Relaxed structures from a DFT study of H on As's site in Ga7AlAs8 (F-43m)

They can include metastable forms and reference structures, such as a clean host or a free molecule. Learned potentials proposed many of the starting structures, and made any amorphous part.

A periodic cell (Al8As63Ga56H, charge +1, atomic moments summing to 0.5 μB), relaxed in r2SCAN with forces of up to 0.11 eV/Å left:
128
Lattice="-11.3396 0 11.3396 0 11.3396 11.3396 -11.3396 11.3396 0" pbc="T T T"
Ga -5.662 5.659 0.009
Ga -8.501 8.499 0
As -1.412 1.413 1.409
As -4.252 4.229 1.42
As -7.088 7.077 1.417
As -9.916 9.922 1.407
Ga -2.842 5.657 2.837
Ga -11.33 8.509 2.827
Ga -5.667 8.491 2.837
As -4.25 1.399 4.247
As -1.403 4.247 4.24
As -9.92 7.086 4.249
As -12.749 9.924 4.241
As -7.07 9.928 4.236
As -9.907 12.767 4.225
As -7.085 4.247 4.258
As -4.252 7.077 4.258
Ga -2.844 2.848 5.643
Ga -8.479 8.502 5.645
Al -11.304 11.331 5.624
Ga -8.506 2.841 5.672
Ga -11.335 5.682 5.681
Al -5.674 5.67 5.671
Ga -2.836 8.499 5.669
Ga -11.337 17.002 5.673
As -9.892 9.932 7.046
As -7.095 1.407 7.089
As -9.928 4.252 7.093
As -4.25 4.252 7.083
As -12.738 7.108 7.115
As -7.087 7.088 7.087
As -1.409 7.089 7.084
As -15.615 9.853 7.059
As -4.243 9.923 7.084
As -12.708 12.767 7.055
As -7.062 12.766 7.073
As -9.909 15.581 7.078
Ga -14.39 11.536 8.246
Ga -11.345 2.834 8.51
Ga -5.684 2.846 8.491
Ga -14.164 5.67 8.507
Ga -8.522 5.687 8.502
Ga -2.837 5.683 8.492
Ga -5.664 8.507 8.495
Ga -11.37 8.633 8.522
Ga -8.459 11.314 8.463
Ga -11.346 14.205 8.513
Ga -8.503 17.004 8.504
As -9.92 1.414 9.917
As -12.751 4.254 9.926
As -7.09 4.26 9.918
As -15.572 7.079 9.944
As -9.958 7.116 9.9
As -4.246 7.094 9.916
As -18.428 9.917 9.922
As -7.071 9.922 9.92
As -1.411 9.924 9.917
As -15.588 12.751 9.946
As -9.892 12.759 9.872
As -4.245 12.752 9.918
As -12.746 15.621 9.918
As -7.072 15.588 9.912
As -9.916 18.427 9.916
H -13.248 9.496 10.463
Ga -11.334 -0.001 11.334
Ga -8.506 2.836 11.33
Al -11.344 5.686 11.33
Ga -5.66 5.672 11.328
Ga -14.164 8.536 11.349
Ga -8.488 8.474 11.299
Ga -2.827 8.511 11.334
Al -17.017 11.316 11.347
Al -5.662 11.345 11.333
Ga -14.15 14.202 11.318
Al -11.327 17.03 11.342
Ga -8.48 14.185 11.35
Ga -11.091 11.535 11.558
As -9.923 4.264 12.735
As -4.251 9.924 12.744
As -18.418 12.764 12.739
As -15.584 15.589 12.748
As -9.924 15.592 12.748
As -12.776 7.073 12.753
As -7.08 7.081 12.751
As -15.607 9.906 12.763
As -9.898 9.854 12.782
As -12.787 12.749 12.762
As -7.085 12.741 12.759
As -12.75 18.434 12.752
Ga -11.328 2.836 14.149
Ga -11.373 8.463 14.195
Ga -19.829 11.34 14.153
Ga -14.191 11.298 14.19
Ga -8.489 11.337 14.197
Ga -2.828 11.331 14.16
Ga -17.001 14.168 14.165
Ga -11.324 14.184 14.189
Ga -5.676 14.167 14.181
Ga -19.838 16.995 14.161
Ga -14.163 17.011 14.164
Ga -8.502 17.002 14.178
Ga -16.994 19.84 14.159
As -9.912 7.067 15.592
As -12.75 9.915 15.603
As -7.086 9.891 15.592
As -9.921 12.749 15.6
As -15.577 12.763 15.587
As -18.412 15.593 15.581
As -12.754 15.596 15.592
As -15.588 18.419 15.582
Ga -16.99 11.339 16.998
Al -11.34 11.341 17.016
Ga -5.69 11.338 16.993
Ga -19.827 14.168 16.991
Ga -14.163 14.175 17.014
Al -17 17.006 17.002
Ga -19.849 19.83 17.021
Ga -14.135 19.811 16.985
As -9.925 9.918 18.421
As -12.752 12.755 18.428
As -15.581 15.603 18.419
As -18.42 18.41 18.423
Ga -14.168 11.339 19.841
Ga -16.984 14.174 19.836
Ga -22.674 19.847 19.844
Ga -19.852 22.667 19.845
Ga -17.024 19.805 19.882
Ga -14.168 14.168 22.672

A periodic cell (Al4As31Ga28H), relaxed in r2SCAN with forces of up to 0.19 eV/Å left:
64
Lattice="0 11.3396 0 -11.3396 0 0 0 0 11.3396" pbc="T T T"
Ga -5.69 5.644 0.003
Ga -2.898 8.438 0.048
As -1.396 1.324 1.295
As -9.987 9.926 1.322
As -7.079 1.411 1.39
As -4.252 4.238 1.415
As -9.929 4.255 1.391
As -7.093 7.079 1.418
As -1.448 7.051 1.439
As -4.287 9.887 1.437
Ga -8.529 0.004 2.775
Ga -11.336 2.798 2.769
Ga -5.67 2.825 2.826
Ga -8.515 5.666 2.826
Ga -0.016 8.504 2.794
Ga -2.83 11.323 2.783
Ga -2.843 5.651 2.851
Ga -5.682 8.491 2.852
As -9.919 1.418 4.217
As -4.231 1.408 4.229
As -1.402 4.244 4.245
As -7.084 4.254 4.239
As -9.929 7.104 4.234
As -7.098 9.928 4.242
As -1.418 9.922 4.229
As -4.258 7.074 4.268
Al -11.324 0.002 5.624
Ga -8.503 2.842 5.647
Ga -2.835 2.843 5.648
Ga -5.64 0.009 5.664
Ga -11.336 5.721 5.685
Al -5.676 5.661 5.675
Ga -8.5 8.503 5.656
Ga -2.824 8.501 5.661
As -1.361 1.45 7.042
As -9.894 9.965 7.049
As -7.061 1.431 7.064
As -9.914 4.282 7.069
As -4.231 4.26 7.081
As -7.081 7.101 7.081
As -4.199 9.914 7.123
As -1.4 7.186 7.163
Ga -8.476 0.019 8.472
Ga -2.71 0.034 8.48
Ga -5.637 2.831 8.488
Ga -11.316 2.866 8.49
Ga -8.523 5.715 8.495
Ga -2.829 5.696 8.509
Ga -5.658 8.5 8.52
Ga -0.024 8.765 8.598
As -9.9 1.431 9.876
As -4.212 1.371 9.931
As -7.099 4.246 9.91
As -1.419 4.255 9.911
As -4.287 7.049 9.94
As -9.981 7.146 9.924
As -7.093 9.918 9.91
H -1.986 9.348 10.49
Ga -0.075 11.208 11.012
Ga -8.505 2.833 11.332
Ga -2.827 2.827 11.334
Al -0.026 5.682 11.336
Ga -8.508 8.496 11.336
Al -5.664 11.301 11.337

A periodic cell (Al4As31Ga28H, charge -1, atomic moments summing to 0.6 μB), relaxed in r2SCAN with forces of up to 0.34 eV/Å left:
64
Lattice="0 11.3396 0 -11.3396 0 0 0 0 11.3396" pbc="T T T"
Ga -2.866 2.869 0.016
Ga -5.709 5.666 0.002
Ga -2.865 8.414 0.018
As -10.1 9.977 1.206
As -1.429 1.376 1.315
As -7.091 1.405 1.397
As -9.923 4.239 1.405
As -4.278 4.279 1.438
As -1.429 7.036 1.435
As -7.105 7.108 1.419
As -4.252 9.905 1.397
Ga -8.578 11.326 2.738
Ga -2.827 0 2.792
Ga -5.676 2.824 2.829
Ga -0.007 2.796 2.782
Ga -8.51 5.67 2.821
Ga -5.661 8.511 2.832
Ga -0.007 8.531 2.765
Ga -2.844 5.673 2.865
As -9.935 1.398 4.222
As -4.242 1.406 4.239
As -1.41 4.244 4.245
As -7.081 4.259 4.238
As -9.925 7.116 4.212
As -7.082 9.936 4.232
As -1.421 9.923 4.234
As -4.251 7.107 4.282
Ga -8.498 2.827 5.627
Ga -8.492 8.51 5.647
Ga -2.831 2.831 5.659
Ga -11.336 5.719 5.661
Al -5.67 5.675 5.668
Ga -2.822 8.526 5.711
Al -11.334 11.329 5.659
Ga -5.596 11.331 5.721
As -9.888 4.293 7.036
As -7.067 1.425 7.066
As -1.383 1.438 7.066
As -4.249 4.253 7.071
As -7.059 7.115 7.08
As -1.394 7.14 7.14
As -9.91 9.919 7.064
As -4.074 9.988 7.247
Ga -11.292 2.874 8.442
Ga -8.497 0.008 8.465
Ga -5.651 2.832 8.495
Ga -8.495 5.7 8.486
Ga -2.828 5.673 8.494
Ga -5.619 8.533 8.504
Ga -0.048 8.688 8.663
Ga -2.449 0.056 8.828
As -9.932 1.419 9.867
As -4.239 1.42 9.943
As -7.103 4.24 9.914
As -1.414 4.24 9.901
As -4.285 7.039 9.924
As -9.938 7.076 9.928
As -7.093 9.918 9.909
H -1.893 9.154 10.409
Ga -0.386 11.272 10.779
Ga -8.52 2.813 11.325
Al -0.012 5.65 11.332
Ga -8.546 8.511 11.329
Al -5.669 11.325 11.324

A periodic cell (Al8As63Ga56H, charge -2), relaxed in r2SCAN:
128
Lattice="-11.3396 0 11.3396 0 11.3396 11.3396 -11.3396 11.3396 0" pbc="T T T"
Ga -0.006 0.006 0.001
As -1.423 1.425 1.421
As -4.286 4.244 1.409
As -7.107 7.082 1.422
As -9.925 9.932 1.422
Ga -5.691 8.507 2.847
Ga -2.851 5.628 2.852
As -4.287 1.42 4.223
As -7.116 4.24 4.234
As -9.933 7.081 4.245
As -1.418 4.241 4.263
As -4.266 7.073 4.254
As -12.757 9.94 4.255
As -7.078 9.932 4.273
As -9.904 12.768 4.265
Ga -2.853 2.83 5.65
Ga -11.366 5.728 5.719
Al -5.689 5.659 5.658
Ga -14.145 8.521 5.715
Ga -8.506 8.505 5.659
Al -11.335 11.354 5.674
Ga -11.333 17.002 5.684
As -7.115 1.415 7.065
As -9.937 4.238 7.069
As -4.27 4.245 7.073
As -7.095 7.07 7.079
As -1.429 7.077 7.09
As -4.257 9.91 7.093
As -15.618 9.957 7.061
As -9.867 9.959 7.05
As -12.754 12.8 7.053
As -7.055 12.791 7.106
As -9.919 15.594 7.101
As -12.676 7.227 7.213
Ga -14.236 11.445 8.435
Ga -8.475 5.606 8.496
Ga -14.133 5.765 8.55
Ga -16.975 8.527 8.533
Ga -5.693 8.502 8.514
Ga -0.003 8.501 8.5
Ga -2.844 11.344 8.503
Ga -8.528 11.422 8.52
Ga -11.277 14.124 8.545
Ga -17.011 14.151 8.498
Ga -14.17 16.975 8.515
Ga -11.169 8.688 8.688
H -13.25 10.576 9.326
As -9.921 1.421 9.925
As -7.061 4.222 9.929
As -12.752 4.261 9.936
As -9.85 7.001 9.918
As -4.256 7.075 9.916
As -18.43 9.936 9.932
As -7.122 9.913 9.912
As -1.424 9.922 9.923
As -15.607 12.783 9.94
As -4.266 12.756 9.924
As -12.756 15.557 9.927
As -7.097 15.61 9.939
As -9.93 18.426 9.922
As -15.479 7.228 10.001
As -10.094 12.566 9.982
Ga -12 9.941 10.679
Ga -8.624 14.097 11.235
Ga -16.98 5.73 11.321
Ga -2.847 8.5 11.342
Al -17.006 11.347 11.349
Al -5.71 11.331 11.319
Ga -2.845 14.179 11.335
Al -11.361 16.999 11.328
Ga -8.511 19.849 11.337
Al -11.33 5.673 11.354
Ga -8.519 8.469 11.374
Ga -14.125 14.117 11.413
Ga -19.836 14.171 11.355
Ga -16.995 16.994 11.354
Ga -14.01 8.709 11.492
As -10.111 9.888 12.569
As -12.692 12.568 12.607
As -4.272 9.931 12.741
As -7.162 12.74 12.703
As -9.97 15.551 12.725
As -9.912 4.255 12.769
As -12.767 7.023 12.812
As -7.064 7.072 12.772
As -15.637 9.958 12.822
As -18.414 12.767 12.774
As -15.577 15.588 12.766
As -12.766 18.426 12.758
Ga -8.651 11.297 14.038
Ga -11.454 14.099 14.079
Ga -5.735 14.148 14.13
Ga -8.552 16.971 14.143
Ga -11.313 8.476 14.162
Ga -19.834 11.346 14.185
Ga -2.85 11.336 14.167
Ga -14.163 11.419 14.156
Ga -22.667 14.174 14.183
Ga -16.992 14.188 14.199
Ga -19.826 17.006 14.196
Ga -14.182 17.015 14.196
Ga -17.01 19.85 14.187
Ga -11.352 19.851 14.176
As -7.164 9.937 15.518
As -9.982 12.738 15.533
As -9.915 7.074 15.612
As -12.774 9.911 15.565
As -15.582 12.785 15.634
As -18.4 15.609 15.617
As -12.746 15.609 15.602
As -15.576 18.456 15.617
Ga -14.173 8.505 16.997
Ga -8.5 8.511 17.009
Al -11.368 11.328 16.98
Ga -5.724 11.332 16.958
Ga -16.999 11.362 17.03
Ga -8.552 14.145 16.96
Ga -19.823 14.194 17.027
Ga -14.175 14.225 17.037
Al -16.992 17.041 17.031
As -9.941 9.927 18.414
As -12.763 12.756 18.422
As -18.408 18.457 18.444
As -15.561 15.666 18.47
Ga -8.515 11.332 19.838
Ga -11.352 14.176 19.847
Ga -19.832 17.021 19.839
Ga -16.992 14.228 19.857

A periodic cell (Al8As63Ga56H, charge -1, atomic moments summing to 0.6 μB), relaxed in r2SCAN:
128
Lattice="-11.3396 0 11.3396 0 11.3396 11.3396 -11.3396 11.3396 0" pbc="T T T"
Ga -0.005 0.004 0.004
As -1.417 1.421 1.427
As -4.257 4.256 1.416
As -7.115 7.074 1.425
As -9.935 9.922 1.424
Ga -5.67 2.833 2.84
Ga -5.695 8.495 2.844
Ga -8.52 11.346 2.846
Ga -11.353 8.51 2.851
Ga -14.168 11.334 2.852
As -1.436 4.258 4.243
As -4.255 7.086 4.245
As -4.257 1.412 4.263
As -7.096 4.253 4.255
As -9.935 7.095 4.274
As -12.751 9.928 4.286
As -7.101 9.93 4.271
As -9.931 12.765 4.262
Al -5.669 5.668 5.666
Ga -14.15 8.505 5.744
Ga -8.524 8.509 5.706
Al -11.34 11.36 5.703
Ga -14.161 14.141 5.704
Ga -11.367 5.759 5.763
As -7.108 1.417 7.083
As -4.263 4.242 7.083
As -9.93 4.271 7.096
As -7.081 7.085 7.09
As -1.414 7.073 7.079
As -15.619 9.921 7.103
As -4.24 9.916 7.081
As -9.904 9.97 7.121
As -7.016 12.789 7.054
As -9.932 15.576 7.079
As -12.793 12.681 7.157
As -12.677 7.291 7.298
Ga -11.348 2.849 8.511
Ga -14.144 5.733 8.509
Ga -8.513 5.692 8.515
Ga -5.664 8.507 8.51
Ga 0 8.499 8.497
Ga -8.432 11.384 8.465
Ga -11.338 14.13 8.493
Ga -17.018 14.162 8.506
Ga -14.165 16.983 8.503
Ga -8.519 16.997 8.497
Ga -14.167 11.165 8.675
Ga -11.278 8.92 8.918
As -9.931 1.421 9.922
As -12.751 4.275 9.933
As -7.09 4.258 9.928
As -15.649 7.066 9.912
As -9.9 7.123 9.946
As -4.236 7.077 9.915
As -18.437 9.921 9.929
As -7.07 9.925 9.926
As -1.416 9.919 9.922
As -15.615 12.738 9.923
As -9.9 12.715 9.89
As -4.239 12.761 9.921
As -12.749 15.561 9.922
As -7.102 15.571 9.913
As -9.93 18.418 9.92
H -13.913 9.835 9.95
Ga -11.307 10.917 10.914
Ga -14.268 8.64 11.199
Ga -14.167 2.845 11.339
Ga -8.524 2.853 11.345
Al -11.344 5.723 11.339
Al -5.661 11.343 11.335
Ga -14.152 14.103 11.338
Ga -8.521 14.142 11.332
Ga -16.975 16.986 11.343
Al -11.35 16.999 11.332
Ga -5.698 16.994 11.343
Ga -14.17 19.839 11.346
Ga -8.517 19.843 11.339
Ga -8.448 8.473 11.382
Al -17.048 11.368 11.353
As -12.693 12.546 12.552
As -12.808 7.18 12.661
As -9.904 9.911 12.718
As -9.941 15.569 12.741
As -9.944 4.279 12.752
As -7.028 7.06 12.784
As -15.655 9.936 12.765
As -4.245 9.928 12.758
As -18.457 12.776 12.771
As -7.082 12.752 12.755
As -15.556 15.561 12.756
As -12.755 18.418 12.763
Ga -14.163 5.712 14.13
Ga -11.338 8.506 14.121
Ga -14.146 11.327 14.107
Ga -11.368 14.074 14.078
Ga -11.337 2.849 14.18
Ga -8.509 11.322 14.152
Ga -16.998 14.17 14.173
Ga -19.833 17.001 14.175
Ga -14.165 16.995 14.191
Ga -8.539 16.991 14.183
Ga -16.974 19.84 14.199
As -9.935 7.086 15.565
As -12.748 9.917 15.572
As -7.09 9.914 15.586
As -9.925 12.745 15.567
As -15.545 12.754 15.557
As -18.407 15.594 15.596
As -12.719 15.589 15.593
As -15.552 18.43 15.622
Ga -11.335 5.66 16.993
Ga -14.163 8.502 16.994
Ga -8.521 8.5 16.994
Ga -16.969 11.345 16.982
Al -11.344 11.341 16.992
Ga -19.832 14.177 17.004
Ga -14.162 14.189 16.999
Ga -8.529 14.178 17
Al -16.997 17.018 17.01
Ga -17.021 22.67 17.018
As -9.936 9.924 18.415
As -12.752 12.76 18.421
As -15.552 15.63 18.423
As -18.454 18.411 18.408
Ga -14.167 11.343 19.838
Ga -8.515 11.331 19.846
Ga -16.968 14.204 19.836
Ga -17.044 19.829 19.824

A periodic cell (Al8As63Ga56H, charge +2), relaxed in r2SCAN:
128
Lattice="-11.3396 0 11.3396 0 11.3396 11.3396 -11.3396 11.3396 0" pbc="T T T"
As -1.413 1.415 1.413
As -4.251 4.242 1.418
As -7.094 7.086 1.418
As -9.926 9.924 1.421
Ga -5.678 2.839 2.841
Ga -8.506 5.668 2.845
Ga -2.855 5.646 2.86
Ga -5.698 8.488 2.864
As -4.251 1.414 4.243
As -1.397 4.249 4.248
As -12.755 9.926 4.24
As -9.92 12.756 4.25
As -7.086 4.256 4.255
As -9.923 7.09 4.252
As -4.255 7.087 4.26
As -7.099 9.93 4.263
Ga -2.854 2.859 5.644
Al -11.316 11.312 5.646
Ga -8.505 2.848 5.669
Ga -11.329 5.679 5.678
Al -5.677 5.67 5.672
Ga -8.512 8.496 5.679
Ga -2.845 8.498 5.689
Ga -5.665 11.335 5.672
Ga -11.338 17.014 5.676
As -7.096 1.418 7.087
As -9.924 4.255 7.091
As -4.253 4.26 7.087
As -12.741 7.104 7.101
As -7.085 7.088 7.085
As -1.412 7.089 7.089
As -15.614 9.873 7.051
As -9.938 9.91 7.097
As -4.255 9.925 7.093
As -12.71 12.78 7.054
As -7.082 12.758 7.082
As -9.917 15.589 7.083
Ga -14.434 11.598 8.223
Ga -5.702 2.868 8.488
Ga -8.516 5.688 8.496
Ga -2.845 5.688 8.499
Ga -5.669 8.501 8.501
Ga -0.001 8.51 8.51
Ga -8.477 11.303 8.476
Ga -2.832 11.34 8.506
Ga -11.352 14.218 8.519
Ga -8.51 17.017 8.504
Ga -11.39 8.564 8.55
H -12.321 9.504 9.471
As -9.928 1.419 9.925
As -12.756 4.241 9.925
As -7.104 4.268 9.931
As -15.616 7.05 9.874
As -9.945 7.108 9.909
As -4.254 7.093 9.925
As -18.458 9.924 9.925
As -7.073 9.925 9.923
As -1.418 9.924 9.922
As -9.886 12.777 9.876
As -4.251 12.752 9.922
As -12.755 15.628 9.921
As -7.083 15.589 9.903
As -9.925 18.427 9.92
As -15.61 12.779 9.954
Ga -8.508 2.831 11.339
Al -11.319 5.651 11.309
Ga -5.665 5.673 11.335
Ga -8.478 8.479 11.304
Ga -2.83 8.507 11.339
Al -17.046 11.328 11.325
Al -5.66 11.339 11.339
Ga -0.001 11.335 11.337
Ga -14.16 14.222 11.325
Ga -2.834 14.162 11.336
Al -11.332 17.026 11.348
Ga -8.523 19.839 11.347
Ga -8.479 14.198 11.361
Ga -5.693 16.983 11.361
Ga -14.441 8.219 11.605
Ga -11.06 11.597 11.599
As -9.92 4.255 12.753
As -12.71 7.056 12.782
As -7.085 7.082 12.757
As -9.887 9.874 12.78
As -4.25 9.922 12.752
As -15.609 9.958 12.778
As -18.422 12.756 12.753
As -12.792 12.777 12.777
As -7.079 12.754 12.755
As -15.594 15.592 12.76
As -9.922 15.599 12.757
As -12.755 18.43 12.755
Ga -11.353 8.518 14.224
Ga -19.845 11.341 14.168
Ga -14.161 11.326 14.224
Ga -2.832 11.336 14.161
Ga -8.48 11.361 14.2
Ga -22.669 14.165 14.161
Ga -17.012 14.172 14.173
Ga -11.321 14.205 14.205
Ga -19.84 17.001 14.17
Ga -14.169 17.016 14.169
Ga -16.995 19.84 14.162
Ga -11.339 19.841 14.171
As -9.917 7.081 15.592
As -12.757 9.923 15.63
As -7.085 9.902 15.589
As -15.594 12.76 15.593
As -9.923 12.758 15.602
As -18.424 15.592 15.592
As -12.766 15.605 15.605
As -15.595 18.42 15.59
Al -11.332 11.348 17.028
Ga -5.694 11.358 16.984
Ga -19.839 14.169 17.001
Ga -14.17 14.17 17.015
Al -17.005 17.006 17.007
Ga -19.85 19.843 17.018
Ga -14.141 19.818 16.977
As -9.924 9.92 18.429
As -12.756 12.757 18.43
As -15.592 15.591 18.421
As -18.424 18.422 18.422
Ga -8.523 11.347 19.841
Ga -16.995 14.164 19.839
Ga -11.339 14.171 19.842
Ga -14.14 16.981 19.818
Ga -17.058 19.857 19.859

A periodic cell (Al8As63Ga56H, charge -2), relaxed in r2SCAN:
128
Lattice="-11.3396 0 11.3396 0 11.3396 11.3396 -11.3396 11.3396 0" pbc="T T T"
Ga -0.003 0.003 0.005
As -1.419 1.425 1.422
As -4.282 4.247 1.409
As -7.106 7.087 1.428
As -9.92 9.929 1.428
Ga -5.684 8.508 2.847
Ga -2.854 5.63 2.853
As -4.287 1.427 4.22
As -7.112 4.241 4.236
As -9.921 7.087 4.245
As -1.422 4.241 4.261
As -4.269 7.071 4.253
As -12.755 9.938 4.252
As -7.081 9.927 4.267
As -9.916 12.764 4.271
Ga -2.849 2.831 5.65
Ga -11.359 5.728 5.71
Al -5.686 5.655 5.66
Ga -14.142 8.531 5.72
Ga -8.503 8.509 5.665
Al -11.334 11.34 5.683
Ga -11.336 16.997 5.683
As -12.748 12.804 7.047
As -7.117 1.421 7.062
As -9.933 4.242 7.068
As -4.267 4.242 7.076
As -7.09 7.071 7.076
As -1.432 7.076 7.085
As -4.26 9.911 7.087
As -15.628 9.966 7.057
As -9.862 9.955 7.065
As -7.064 12.781 7.106
As -9.923 15.591 7.105
As -12.678 7.218 7.203
Ga -14.237 11.462 8.425
Ga -5.68 2.82 8.498
Ga -8.482 5.622 8.493
Ga -16.968 8.528 8.54
Ga -5.695 8.505 8.512
Ga -0.007 8.498 8.5
Ga -2.849 11.346 8.502
Ga -8.544 11.432 8.536
Ga -11.278 14.117 8.549
Ga -14.171 16.977 8.514
Ga -14.14 5.771 8.551
Ga -11.187 8.682 8.681
H -13.251 10.629 9.35
As -9.924 1.423 9.927
As -7.073 4.232 9.924
As -12.756 4.266 9.931
As -9.86 7.01 9.919
As -4.259 7.076 9.915
As -18.432 9.936 9.93
As -7.129 9.914 9.91
As -1.424 9.925 9.922
As -15.616 12.784 9.932
As -4.266 12.763 9.925
As -12.761 15.555 9.921
As -7.095 15.607 9.943
As -9.933 18.424 9.925
As -15.486 7.224 10.01
As -10.113 12.565 10.01
Ga -11.998 9.933 10.679
Ga -8.622 14.095 11.234
Ga -16.983 5.73 11.326
Ga -2.847 8.5 11.339
Al -5.705 11.325 11.314
Al -11.357 16.986 11.327
Ga -8.511 19.846 11.337
Al -11.33 5.671 11.353
Ga -8.516 8.465 11.372
Al -16.998 11.337 11.35
Ga -14.125 14.11 11.405
Ga -19.835 14.171 11.356
Ga -16.993 16.99 11.352
Ga -14.006 8.697 11.489
As -10.104 9.873 12.583
As -12.669 12.566 12.583
As -4.268 9.929 12.745
As -7.153 12.74 12.696
As -9.96 15.548 12.731
As -9.913 4.253 12.768
As -12.77 7.015 12.812
As -7.058 7.072 12.772
As -15.621 9.953 12.827
As -18.412 12.758 12.77
As -15.57 15.584 12.764
As -12.76 18.424 12.75
Ga -8.651 11.307 14.033
Ga -14.148 11.43 14.144
Ga -11.452 14.096 14.076
Ga -5.734 14.152 14.126
Ga -8.546 16.972 14.144
Ga -11.319 8.464 14.165
Ga -2.848 11.339 14.169
Ga -19.836 11.35 14.191
Ga -22.667 14.176 14.185
Ga -16.995 14.187 14.196
Ga -19.831 17.01 14.191
Ga -14.179 17.019 14.194
Ga -17.004 19.846 14.189
Ga -11.349 19.846 14.176
As -7.169 9.932 15.515
As -9.984 12.738 15.537
As -9.913 7.075 15.62
As -12.774 9.913 15.559
As -15.581 12.778 15.622
As -18.409 15.61 15.616
As -12.746 15.607 15.599
As -15.568 18.457 15.629
Ga -5.731 11.34 16.949
Ga -14.175 8.504 16.991
Al -11.371 11.325 16.983
Ga -17.004 11.361 17.022
Ga -8.554 14.149 16.957
Ga -19.828 14.188 17.028
Ga -14.177 14.219 17.032
Al -16.991 17.035 17.034
Ga -19.837 19.848 17.018
As -9.941 9.928 18.419
As -12.763 12.758 18.425
As -15.555 15.662 18.472
As -18.4 18.456 18.452
Ga -8.515 11.337 19.838
Ga -11.351 14.18 19.846
Ga -19.833 17.018 19.842
Ga -16.998 14.224 19.851
Ga -14.182 14.182 22.676

A periodic cell (Al8As63Ga56H, charge -1, atomic moments summing to 0.6 μB), relaxed in r2SCAN with forces of up to 0.11 eV/Å left:
128
Lattice="-11.3396 0 11.3396 0 11.3396 11.3396 -11.3396 11.3396 0" pbc="T T T"
Ga -0.005 0.004 0.006
As -1.417 1.427 1.426
As -4.259 4.259 1.416
As -7.12 7.075 1.429
As -9.932 9.923 1.428
Ga -5.668 2.833 2.84
Ga -5.702 8.498 2.849
Ga -11.352 8.511 2.854
Ga -14.163 11.338 2.853
Ga -8.521 11.348 2.851
As -1.441 4.265 4.238
As -4.261 7.083 4.246
As -4.256 1.413 4.265
As -7.095 4.252 4.254
As -9.936 7.096 4.281
As -12.752 9.93 4.284
As -7.103 9.928 4.269
As -9.936 12.765 4.27
Al -5.667 5.663 5.669
Ga -14.147 8.511 5.741
Ga -8.517 8.516 5.702
Al -11.339 11.353 5.708
Ga -14.162 14.15 5.695
Ga -11.372 5.759 5.764
As -7.114 1.423 7.08
As -4.256 4.242 7.087
As -9.932 4.277 7.099
As -7.075 7.088 7.085
As -1.419 7.077 7.077
As -15.617 9.921 7.109
As -4.236 9.919 7.078
As -9.901 9.958 7.118
As -12.8 12.69 7.147
As -7.017 12.788 7.051
As -9.935 15.577 7.075
As -12.682 7.292 7.294
Ga -5.683 2.828 8.505
Ga -11.352 2.852 8.511
Ga -14.15 5.738 8.509
Ga -8.508 5.698 8.515
Ga -5.657 8.506 8.507
Ga -0.003 8.496 8.498
Ga -8.434 11.381 8.459
Ga -11.345 14.135 8.485
Ga -14.164 16.987 8.504
Ga -8.524 16.996 8.495
Ga -14.168 11.179 8.684
Ga -11.288 8.93 8.919
As -9.934 1.426 9.924
As -12.754 4.284 9.928
As -7.091 4.262 9.927
As -15.655 7.069 9.921
As -4.236 7.079 9.919
As -18.447 9.919 9.922
As -7.069 9.925 9.922
As -1.416 9.921 9.921
As -15.633 12.742 9.93
As -9.905 12.723 9.883
As -4.239 12.764 9.926
As -12.753 15.562 9.917
As -7.106 15.572 9.911
As -9.937 18.414 9.923
As -9.897 7.123 9.95
H -13.897 9.831 10.027
Ga -11.297 10.916 10.89
Ga -14.266 8.635 11.207
Ga -14.165 2.851 11.338
Ga -8.521 2.853 11.345
Al -11.338 5.714 11.338
Al -5.653 11.335 11.337
Ga -14.147 14.097 11.33
Ga -8.521 14.142 11.331
Ga -16.966 16.976 11.343
Al -11.349 16.988 11.333
Ga -5.708 16.992 11.345
Ga -14.165 19.836 11.348
Ga -8.523 19.84 11.339
Ga -8.432 8.462 11.378
Al -17.052 11.35 11.356
As -12.673 12.545 12.546
As -12.8 7.174 12.66
As -9.904 9.896 12.708
As -7.076 12.752 12.75
As -9.935 15.566 12.747
As -9.936 4.277 12.759
As -7.014 7.055 12.786
As -15.656 9.923 12.771
As -4.236 9.925 12.764
As -18.456 12.771 12.769
As -15.542 15.555 12.755
As -12.746 18.416 12.762
Ga -14.168 5.718 14.126
Ga -11.346 8.503 14.122
Ga -14.149 11.33 14.098
Ga -8.514 11.332 14.145
Ga -11.367 14.078 14.083
Ga -11.338 2.851 14.183
Ga -16.997 14.171 14.168
Ga -19.832 17.008 14.175
Ga -14.155 16.993 14.191
Ga -8.54 16.994 14.189
Ga -16.964 19.836 14.204
As -9.94 7.086 15.566
As -12.755 9.919 15.561
As -7.093 9.914 15.579
As -9.936 12.742 15.571
As -15.548 12.755 15.555
As -18.409 15.595 15.588
As -12.713 15.59 15.591
As -15.545 18.425 15.63
Ga -11.343 5.66 16.991
Ga -14.165 8.502 16.988
Ga -8.525 8.498 16.991
Ga -16.969 11.341 16.976
Al -11.35 11.33 16.992
Ga -5.685 11.336 17.017
Ga -19.831 14.18 17.001
Ga -14.159 14.19 16.992
Ga -8.535 14.184 16.997
Al -16.996 17.011 17.01
As -9.935 9.921 18.417
As -12.747 12.763 18.416
As -15.549 15.627 18.425
As -18.455 18.409 18.405
Ga -14.165 11.348 19.836
Ga -8.521 11.336 19.844
Ga -16.968 14.203 19.837
Ga -17.05 19.824 19.826
